Computed values

formula	symmetry	method	result
SrMo3(BO3)4	P1	r2SCAN+U	effective mass of electrons 46.00 m0
cubic CoRhGa2	Fm-3m	DFT (r2SCAN)	absorptive part of the interband relative permittivity at 3 eV 10; absorptive part of the interband relative permittivity at 5 eV 7.1
tetragonal LaRhAuSn2	P4/nmm	DFT (r2SCAN)	average Bader volume of La 23.4 Å³; average Bader volume of Rh 23.2 Å³; average Bader volume of Au 25.0 Å³; average Bader volume of Sn 21.8 Å³
monoclinic Tl2PmDyS4	P2/m	r2SCAN+rVV10 shifted to the HSE06 gap	refractive index along the b axis at 589 nm 2.74; refractive index along the a axis at 589 nm 2.75; n(589 nm, E ⊥ ab) 2.82
rhombohedral Sr2Zn15Ga2	R-3m	DFT (r2SCAN)	K_0 73 GPa
monoclinic Au5Zn2	C2/c	DFT (r2SCAN)	lightness (L*) 92; CIELAB red-green coordinate a* -3; b* coordinate in CIELAB colour space 17; C* 17
monoclinic C6H12F6N2OSi	P21	r2SCAN+rVV10	energy offset between the first and second valence bands 0.00 eV
Ce2NiGa12	P4/nbm	DFT (r2SCAN)	electronic density of states at the Fermi level N(E_F) 0.30 per eV per atom
Pd8Zn2S	Immm	DFT (r2SCAN)	absorptive part of the interband relative permittivity at 3 eV 12; absorptive part of the interband relative permittivity at 5 eV 5.4
Ba2MgPt2	Ibam	DFT (r2SCAN)	calculated E_g (with SOC) 0.00 eV
cubic LiScPdGe	F-43m	hybrid DFT (HSE06)	calculated band gap 0.79 eV
rhombohedral Pt6Zn8Ga	R-3	DFT (r2SCAN)	Ga 4p orbital occupancy per atom 2.5; occupied Ga 4p band centre relative to E_F -4.46 eV
orthorhombic CaY5Ag6	Cmmm	DFT (r2SCAN)	main component V_zz of the EFG tensor at Ca -0.20 ×10²¹ V/m²; electric field gradient asymmetry η at the calcium nucleus 0.81; magnitude of e²qQ/h at the Ca site 0.202 MHz; highest nuclear quadrupole resonance frequency of calcium 0.040 MHz
monoclinic Y2Cu7Al3	P2/m	DFT (r2SCAN)	main component V_zz of the EFG tensor at Y 4.27 ×10²¹ V/m²; electric field gradient asymmetry η at the yttrium nucleus 0.20
monoclinic MnSn(PO4)2	P21/m	r2SCAN+U	mean Bader charge on manganese atoms 1.62 e; mean Bader charge on tin atoms 2.69 e; mean Bader charge on phosphorus atoms 3.87 e; mean Bader charge on oxygen atoms -1.51 e
Zr3Pt2	P4/mbm	DFT (r2SCAN)	calculated band gap 0.00 eV
triclinic C20H30N10P2PtS2	P-1	r2SCAN+rVV10	E_hull 240 meV atom⁻¹; E_coh per atom 4.52 eV/atom; density 2.04 g cm⁻³; formation energy with SOC -0.038 eV/atom
orthorhombic Cr5Rh6Al	Immm	DFT (r2SCAN)	mean Bader charge on chromium atoms 0.85 e; mean Bader charge on rhodium atoms -1.04 e; mean Bader charge on aluminum atoms 2.00 e
hexagonal SrIr3Sn2	P6/mmm	DFT (r2SCAN)	Drude plasma energy ħΩ_p 4.90 eV; rms band velocity at the Fermi level 6.58 ×10⁵ m/s; interconnect figure of merit ρλ 15.4 ×10⁻¹⁶ Ω m²; lowest Drude plasma frequency 2.65 eV; largest intraband plasma frequency 7.61 eV; ρλ product along the best axis 7.16 ×10⁻¹⁶ Ω m²
tetragonal HfNiIrGa	I-4m2	DFT (r2SCAN)	nearest-neighbour Hf–Ir distance 2.71 Å; nearest-neighbour Hf–Ni distance 2.71 Å; nearest-neighbour Ni–Ga distance 2.71 Å
RbNaAgP	P21/m	r2SCAN+rVV10	volume 27.2 Å^3/atom
monoclinic CsCeSnSe4	P21/m	r2SCAN+rVV10	volume 33.2 Å^3/atom
Ca3Pd3Sn8	C2/m	DFT (r2SCAN)	electronic density of states at the Fermi level N(E_F) 0.42 per eV per atom
CsDyZnS3	Cmcm	r2SCAN+rVV10	Cs 5p orbital occupancy per atom 6.0; centroid of the occupied Cs 5p PDOS (E_VBM = 0) -7.51 eV; Dy 5d orbital occupancy per atom 1.9; Zn 3d orbital occupancy per atom 10; centroid of the occupied Zn 3d PDOS (E_VBM = 0) -6.09 eV; S 3p orbital occupancy per atom 5.0